Computed values

compound, symmetry, theory, result
C8H14N2O7, "P-1, No. 2", r²SCAN+rVV10 shifted to the HSE06 gap, refractive index at 589 nm (at 37° from a) 1.54; refractive index at 589 nm (at 29° from b) 1.69; refractive index at 589 nm (at 11° from c) 1.70
MnCoTlS3, "P2_1/m, No. 11", r²SCAN shifted to the HSE06 gap, refractive index at 589 nm (at 18° from c) 2.15; refractive index at 589 nm (at 33° from a) 2.78; refractive index at 589 nm (along b) 3.83
GaSr3Na3As4, "P6_3mc, No. 186", r²SCAN+rVV10 shifted to the HSE06 gap, refractive index at 589 nm (across c) 3.18; refractive index at 589 nm (along c) 3.14
Ba2Mg2Sb2O, P63/mmc, r²SCAN+rVV10 shifted to the HSE06 gap, refractive index at 589 nm (across c) 3.63; refractive index at 589 nm (along c) 2.96